Calculated properties

We ran PBEsol on Ni4AgSn (space group C2/m) and found that its formation energy from the elements is 0.00 eV per atom.

When ScSeF (space group P63mc) is calculated with r2SCAN, the directionally averaged hole effective mass (harmonic mean) is 1.067 m_e, the Hill shear modulus is 38.64 GPa, the Hill-averaged Young's modulus is 100.6 GPa, the second-order elastic constant C11 is 139.1 GPa and the second-order elastic constant C12 is 60.38 GPa.

When Ga4AlN2As3 (space group Imm2) is calculated with r2SCAN+rVV10, the calculated direct gap Eg,dir is 0.576 eV.

We ran PBEsol on Ca4P2BrCl (space group No. 82) and found that its V/N is 33.2 Å³/atom.